DFT results

Pb2CdSSe2 (space group Imm2) by DFT-r2SCAN => atomic volume 26 Å^3/atom
BaIrNiZn (space group R3m) by DFT-PBEsol (remark: without LO-TO splitting) => highest phonon wavenumber at q = 0 (without LO–TO splitting) 243 1/cm
La3Co2Ge4 (space group C2/m), (010) surface, 8.3 Å film by DFT-HSE06 => electron work function 3.4 eV
Cs2IrOCl5 (space group Cmcm) by DFT-PBEsol => unit cell dimension a 7.037 Å, unit cell dimension b 16.41 Å, unit cell dimension c 8.634 Å
K4RhO5 (space group I4), Pd replacing Rh, on 1 of 4 sublattice sites by PBEsol+DMFT => largest lasting magnetic moment of any d shell in the paramagnetic regime 1.592 Bohr magnetons, max. instantaneous d moment 2.109 Bohr magnetons
Na4FeO3 (space group Cc), neutral vacant O site (site 1 of 3), supercell of 32 atoms by optPBE-vdW (remark: doubtful: the moment doesn't fit the electron count, so bands are partly filled on this k-mesh) => net spin magnetisation per cell 14.5 Bohr magnetons, largest atomic spin magnetic moment 3.311 Bohr magnetons
Au2Al (space group Cmc21), (010) surface, 8.9 Å film by DFT-PBEsol => electron work function 4.7 eV
TiSTe (space group P2/m), 2D sheet, thickness of 2 layers by HSE06+D3(BJ) (remark: doubtful) => electron work function 5.1 eV